Ge(100)-2×1 with the dangling bond of every dimer atom saturated by one Br, etch step (*Ge)GeBr3 → *GeBr + GeBr2(g) (GeBr2 leaving; once the site has reacted with 2 Br2), 1.28 nm² cell by rev-vdW-DF2//r2SCAN+rVV10 (remark: r2SCAN+rVV10 missed its lab check on barriers; a state is metallic, and so sensitive to the k-mesh; includes the strain of a crowded layer; may include the relief of strain in an etched pit; other bonds change too; the group first parts from its back bond; the path was followed in a higher electronic state) => reverse barrier from an intermediate 1.10 eV
hydroxylated bixbyite Y2O3(111), with 3.1 bridging OH per nm², etch step *Y + *OH + HF(g) + HF(g) → *Y-F + HF(g) + H2O(g) (HF turning OH into H2O, with a second HF as the proton's relay), 1.94 nm² cell by rev-vdW-DF2//r2SCAN+rVV10 (remark: not checked against measurements; a barrierless path may exist; a higher saddle may lie on the way; the product is barely a minimum; the saddle covers only a later part of the step; the saddle covers only part of the step; the saddle may be that of another motion) => activation energy of the reverse reaction, measured from the adsorbed products 0.02 eV
hydroxylated wurtzite ZnO(0001), with 5.6 bridging OH per nm², reaction O-H* + SnBr4 → O-SnBr3* + HBr (first ligand exchange), 1.08 nm² cell by HSE06-D3(BJ)//r2SCAN+rVV10 (remark: r2SCAN+rVV10 missed its lab check on barriers; a higher saddle may lie on the way; the polar slab has an unscreened field; the saddle covers only a later part of the step; the saddle covers only part of the step; the saddle may be that of another motion) => reverse reaction barrier relative to the adsorbed product state 0.03 eV
α-cristobalite SiO2(101) with a surface fluorine density of 4.9 nm⁻², etch step (*O)2SiF2 + HF(g) + NH3(g) → (*O)SiF3 + *OH + NH3(g) (HF breaking the Si-O back bond, with NH3 as the proton's relay; once the site has reacted with 1 HF), 1.63 nm² cell by HSE06-D3(BJ)//r2SCAN+rVV10 with a ωB97M-V cluster correction (remark: r2SCAN+rVV10 missed its lab check on barriers; a barrierless path may exist; a higher saddle may lie on the way; the saddle covers only a later part of the step; the saddle covers only part of the step) => activation energy of the reverse reaction starting from the adsorbed products 0.19 eV
Nb(110) with its terrace covered by 0.8 F per nm², etch step *NbF4 + *F → NbF5(g) (the Nb is an adatom, and takes F from the terrace), 1.23 nm² cell by r2SCAN+rVV10 (remark: not checked against measurements; a higher saddle may lie on the way; the product is barely a minimum) => activation energy of the reverse reaction, measured from the adsorbed products 0.01 eV
(100) face of silicon in the 2×1 reconstruction, with each dimer passivated by one NH2 and one H and NH2 confined to one side of the row, etch step (*Si)2(*SiH)Si(NH2) + HF(g) + HF(g) → (*Si)2(*SiH)SiF + HF(g) + NH3(g) (HF replacing NH2, with a second HF as the proton's relay), 1.18 nm² cell by HSE06-D3(BJ)//r2SCAN+rVV10 (remark: r2SCAN+rVV10 missed its lab check on barriers; a higher saddle may lie on the way; the saddle covers only a later part of the step; the saddle covers only part of the step) => activation energy of the reverse reaction starting from the adsorbed products 0.22 eV
chlorinated m-HfO2(-111), Cl areal density 9.2 × 10¹⁴ cm⁻², ligand transfer Cl* + HI → I* + HCl, which hands I to a top Hf atom (originally bonded to 4 O and 3 Cl), 1.31 nm² cell by HSE06-D3(BJ)//r2SCAN+rVV10 (remark: r2SCAN+rVV10 missed its lab check on barriers; a far lower form of the product probably exists; a lower path may exist; includes the strain of a crowded layer; the saddle may be that of another motion) => activation energy of the reverse reaction, measured from the adsorbed products 0.30 eV
silicon dangling bond with two Si neighbors and one O neighbor, near the interface between Si(001) and HfO2, 0.4 Å into the Si from interface 1, the upper (001) face of Si against HfO2, total charge 0, reaction: Si-F + H2O → Si-OH + HF by hybrid DFT (HSE06) (remark: one path at one site in one model; an end point may not be fully relaxed; the climb out of an intermediate well exceeds this barrier; more than one step, with one saddle converged; not checked against measurements) => reverse barrier 0.06 eV
otherwise uncovered (110) surface of GaAs, reaction C(CH3)3* → H* + CH2C(CH3)2(g) (β-hydride elimination; the group's β H atom goes to the Ga atom that bore the alkyl) at two bonded surface atoms (Ga-C(CH3)3 and bare As), 1.35 nm² cell by r2SCAN+rVV10 (remark: not checked against measurements; a higher saddle may lie on the way; a lower path may exist; the saddle covers only a later part of the step; the saddle covers only part of the step; the surface rearranged as it relaxed) => reverse reaction barrier relative to the adsorbed product state 0.46 eV
amorphous Si3N4 slab bearing 4.3 NH2 and 4.3 NH per square nanometer of surface, etch step (*N)3Si(NH2) + HF(g) + H2O(g) → (*N)2SiF(NH2) + *NH + H2O(g) (HF breaking the Si-N back bond, with H2O as the proton's relay), at the Si that starts bonded to N at 1.72, N at 1.75, N at 1.77 and N at 1.77 Å, whose 1.77 Å bond breaks, 1.16 nm² cell by HSE06-D3(BJ)//r2SCAN+rVV10 (remark: r2SCAN+rVV10 missed its lab check on barriers; a higher saddle may lie on the way; a lower path may exist; its edge-sharing tetrahedra may be unusually reactive; one patch of a glass that a learned potential made; one site of one small amorphous model; the product has a lower form; the surface is metastable, as it has a lower form) => activation energy of the reverse reaction starting from the adsorbed products 1.97 eV
GeO2/Ge(001) interface with a nearby oxygen vacancy, 5.1 Å into the amorphous GeO2 from interface 2, total charge 0, reaction: Ge-Ge + a free H atom → Ge• + H-Ge, or a bridge of H by RPBE (remark: one path at one site in one model; a doubtful saddle; may include a change elsewhere in the stack; no saddle lies above both ends; not checked against measurements) => reverse barrier 2.20 eV
DB_In (back bonds to 2 P + 1 O) near the Al2O3/InP interface on the In-terminated (001) face of InP, 0.4 Å into the InP from interface 2, the lower cation-terminated (001) face of InP against Al2O3, total charge 0, reaction: In-H + H2O → In-OH + H2 by DFT (r2SCAN) (remark: one path at one site in one model; an end point may not be fully relaxed; not checked against measurements) => reverse barrier 1.23 eV